Calculated properties

When ZrGeSi4N8 in C2/m, #12 is calculated with PBEsol (remark: doubtful: the cell and its end members may not have kept one structure), the energy of mixing from GeSi2N4 and ZrSi2N4 in the Imma structure is 35.11 meV/atom.